Computed values

Pt2Ni3Sn4 (P3m1); DFT-PBEsol; cell volume per atom: 17 Å³ per atom
KLuW2O8 (C2/c); LAK; computed largest energy gap near the Fermi level: 4.085 eV; computed ε(lowest unoccupied) − ε(highest occupied): 4.085 eV
NbTi2Mo2S10 (Cm), sheet, 1 layer; HSE06+D3(BJ); work function Φ: 6.2 eV
hcp Al (P63/mmc), Pb substituting for Al, 1 in 48; DFT-r2SCAN (remark: doubtful); substitution energy: 1.8 eV
Hf5In3 (P6_3/mcm), neutral interstitial hafnium (Hf_i), 32 atoms/cell; SCAN; near-Fermi-level density of states (DOS, window half-width ≈ 0.4 eV): 0.858 states/eV per atom
ordered Zr0.5Ti0.5Fe (P4/mmm), (110) facet, 4.3 Å slab; DFT-r2SCAN (remark: doubtful); net magnetization: 0.5 μ_B/atom
CdCN2 (R-3m); r2SCAN+SOC; computed largest energy gap near the Fermi level: 2.755 eV; computed ε(lowest unoccupied) − ε(highest occupied): 2.755 eV
NbFeB4 (P6/mmm), Cr substituting for Fe, 1 in 4; DFT-PBEsol; substitution energy: -0.2 eV
Cd2HgTe3 (Imm2), (010) facet, 13.8 Å slab; DFT (LDA); valence band maximum below the vacuum level: 5.2 eV
WPt5 (Cmmm); DFT-PBEsol (remark: without LO-TO splitting); top zone-centre optical mode: 186 1/cm
CaNiGe (P4/nmm), (100) facet, 10.3 Å slab; DFT-HSE06 (remark: doubtful: it includes the strain energy of another functional's geometry); surface energy: 0.9 J/m^2
MgV2O6 (C2/m), bromine replacing oxygen (Br_O) (2-fold site), on 1 of 36 sublattice sites; DFT-HSE06; M_tot per cell: 1 μ_B; largest on-site spin moment: 0.749 μ_B
Co2Pt2Cu3 (C2/m); EAM (force field); min. optical phonon freq. at Γ (imag. as negative): 70.31 1/cm
TlHBr2 (I4/mcm), (100) surface, 3.7 Å film; DFT-PBEsol; CBM depth below vacuum: 3.3 eV
Si2CGe (Cm), gallium replacing silicon (Ga_Si) (site 4 of 6), 16.7% Ga-doped; DFT-PBEsol; near-Fermi-level density of states (DOS, window half-width ≈ 0.4 eV): 0.146 states/eV per atom
La4As2TeS (Imma), (110) surface, 9.2 Å film; HISS; computed Eg: 0.0 eV
Ca2CoMoO6 (I4/m); DFT-r2SCAN; cell volume per atom: 11 Å³ per atom
CaMg2S3 (P-3m1), neutral Mg interstitial, 24-atom cell; DFT-PBEsol; computed largest energy gap near the Fermi level: 2.352 eV; computed ε(lowest unoccupied) − ε(highest occupied): 0.000 eV
ordered BeSn0.5Si0.5As2 (I-4), copper replacing beryllium (Cu_Be) (site 2 of 2), on 1 of 10 sublattice sites; DFT-PBEsol; substitution energy: 1.0 eV
AuCu8 (I4/mmm), (101) facet, 9.9 Å slab; MS-B86bl (remark: doubtful: it includes the strain energy of another functional's geometry); surface energy: 1.6 J/m^2
ordered InTe0.5Se0.5 (P6_3mc), sheet, thickness of 2 layers; r2SCAN+D3(BJ); cleaving energy: 0.3 J/m^2
Ba2MgH6 (Fm-3m), (111) facet, 9.2 Å slab; HSE06+BSE; binding energy of the first direct exciton: 0.870 eV; photon energy of the first optically allowed exciton resonance: 3.028 eV
GaSi2GeC3N (Pm); DFT-PBEsol; Vickers hardness (empirical model): 23.35 GPa; longitudinal sound velocity vl (polycrystalline): 9.323 km/s; polycrystalline transverse sound velocity: 5.717 km/s; Debye temperature from elastic constants: 847.2 K
Cs2PdH4 (P42/mnm), (100) surface, 12.2 Å film; DFT-PBEsol; CBM depth below vacuum: 1.3 eV
CrCuAl (P4/nmm), (101) surface, 8.3 Å film; DFT-r2SCAN; avg. NN distance rNN: 2.383 Å; slab thickness d between the centres of the outermost atoms: 7.359 Å; minimum interatomic distance: 2.164 Å
Rb2TeBr4I2 (I4/m), (101) facet, 6.4 Å slab; DFT-HSE06; computed smallest valence-to-conduction band gap at the same k-point: 2.955 eV
HfCr6P4 (P-6m2), antimony replacing phosphorus (Sb_P) (6-fold site), on 1 of 12 sublattice sites; DFT-PBEsol (remark: doubtful: the cells may be in different spin or electronic states, so their differences needn't come from the stated change); substitution energy: 2.5 eV
Pd6Ga8Al (R-3), (10-11) surface, 11.7 Å film; BLYP (remark: doubtful: it includes the strain energy of another functional's geometry); surface energy: 0.7 J/m^2
ScAsS4 (P-1); rev-vdW-DF2; ΔEf: -0.9 eV atom⁻¹
K2BC3N3 (Fdd2), (010) surface, 6.6 Å film; SevenNet-0 (machine-learned potential); surface energy: 0.1 J/m^2
BaAgGa3 (I4mm), (100) facet, 6.7 Å slab; DFT-PBEsol; surface energy: 0.8 J/m^2
BeCdZn2S4 (R3m), Sb substituting for S (next to 1 Be and 3 Zn), 1 in 16; r2SCAN+rVV10 (remark: doubtful: it includes the strain energy of another functional's geometry); substitution energy: 3.9 eV